r²SCAN predicts that YDyLi₂S₄ in #10 has a nearest neighbours (Dy–S) of 2.73 Å, a nearest neighbours (Li–S) of 2.73 Å and a nearest neighbours (Y–S) of 2.73 Å.
r²SCAN gives Mg₄Ca₂Sr₃ in #164 a nearest neighbours (Ca–Mg) of 3.38 Å, a nearest neighbours (Mg–Mg) of 3.42 Å and a nearest neighbours (Sr–Mg) of 3.45 Å.
r²SCAN gives Au₅Cu₄Mn in #123 a nearest neighbours (Cu–Au) of 2.67 Å and a nearest neighbours (Mn–Au) of 2.75 Å.
r2SCAN+rVV10 predicts that C18H30N4O8S2 in P-1 has a nearest neighbours (H–O) of 0.99 Å, a nearest neighbours (H–N) of 1.04 Å, a nearest neighbours (C–H) of 1.09 Å, a nearest neighbours (C–O) of 1.23 Å, a nearest neighbours (C–C) of 1.35 Å and a nearest neighbours (C–N) of 1.37 Å.